Computed values

GeEt4 adsorbed on bare Cu(111), not dissociated, surface concentration 0.67E14 cm-2 by r²SCAN+rVV10 -> shortest bond from adsorbate H to surface Cu 2.14 Å, largest change in C-H bond length on adsorption 0.016 Å